DFT results

Formula & Symmetry & System & Functional & Remark & Result & measured \\
\hline
ordered Rb2LiGa0.125Al0.875H6 & C2/m & - & r2SCANh & - & heat of formation -0.35 eV atom⁻¹ & - \\
ordered Mg0.5Cd0.5Br2 & R-3m & ion: Mn2+ & r2SCAN+U, scaled to measurement & - & Eem(Mn²⁺) from r²SCAN+U 1.877 eV & - \\
AgSbTeO6 & Imma & (101)-oriented surface, on: anion & r2SCAN & - & ΔE_H* (anion site) -2.45 eV & - \\
MnGaF5 & C2/c & - & HSE06 & - & theoretical lowest direct bandgap 4.86 eV; theoretical electronic band gap Eg with SOC included 4.84 eV & - \\
Sn2Zn2La3 & Immm & - & PBEsol & - & elastic shear modulus 27 GPa; Young's modulus E 71 GPa & - \\
VY6O12 & R-3 & - & r2SCAN & - & V/N 13.1 A^3/atom & - \\
Zr2YN3 & I4/mmm & (110)-oriented surface & r2SCAN & on (110), next to N and Zr & ΔE‡_diss(H2*, r²SCAN) 0.39 eV; r²SCAN barrier height Eb for dissociative chemisorption of gaseous H2 0.294 eV; EFS(H2 dissociation, adjacent fragments, r²SCAN) -0.15 eV; r2SCAN TS energy for H2 dissociation relative to the gas-phase molecule and clean surface 0.29 eV & - \\
YCsSe4 & P4/nbm & - & r2SCAN & - & heat of formation -1.36 eV atom⁻¹ & - \\
Co4MnTi3 & R-3m & (11-20)-oriented surface & r2SCAN & - & electron work function 4.43 eV & - \\
Cr5N6 & P6_3/mcm & Ga interstitial & r2SCAN & with one Cr atom pushed out of its site & excess volume of the cell with one added Ga atom over the pristine cell 13.9 Å^3 & - \\
3C-GaP & - & (110)-oriented surface & r2SCAN & - & surface energy σ 0.91 J/m2 & surface energy 1.9 J/m² (zinc-blende, (110) face) \\
HgMg2Se3 & Cc & - & r2SCAN & - & clamped-ion permittivity ε∞ computed with the r2SCAN functional 5.61 & - \\
V4O7 & P-1 & (120)-oriented surface & r2SCAN+U & - & ΔE_H* (anion site) -0.81 eV & - \\
Ac3VN5 & I4/mcm & - & r2SCAN & - & maximum local magnetic moment 0.54 μB; spontaneous magnetization 0.08 T; spin polarization ratio at the Fermi energy (absolute value) 90 %; E(lowest non-FM order) − E(FM) 18 meV per magnetic atom & - \\
AlZnMg14 & P-6m2 & - & r2SCAN & - & elastic shear modulus 23 GPa; Young's modulus E 59 GPa & - \\
Pt13B2 & P-1 & - & r2SCAN & - & elastic shear modulus 61 GPa; Young's modulus E 168 GPa & - \\
SmFe2Al & Pmma & - & r2SCAN & - & bulk modulus K 86 GPa & - \\
Ag24AsO32P7 & I23 & - & r2SCANh & - & theoretical electronic band gap Eg with SOC included 1.38 eV; calculated density 6.43 g/cc; energy relative to competing phases 5 meV/atom & - \\
V47LaN24 & Cm & (010)-oriented surface & r2SCAN & - & surface energy σ 2.49 J/m2 & - \\
SnSr2Se4 & Ama2 & - & r2SCAN & - & theoretical bandgap 2.44 eV & - \\
Sc5SiTe5 & C2/m & (20-1)-oriented surface & r2SCAN & - & surface energy σ 0.51 J/m2 & - \\
Bi8Ni8ScPr7 & F-43m & - & HSE06 & 4f moments left out & magnetic moment per atom 0.00 μB/atom & - \\
Ag3SnTe4 & I-42m & - & r2SCAN & - & heat of formation -0.13 eV atom⁻¹ & - \\
HgBiCsSe3 & Cmcm & C interstitial & the study of a defect (r2SCAN+rVV10, against HSE06's band edges) & - & formation energy of the defect with the Fermi level at mid-gap, under growth conditions that favour it 3.58 eV; interstitial formation energy at mid-gap (elemental reference) 3.58 eV & - \\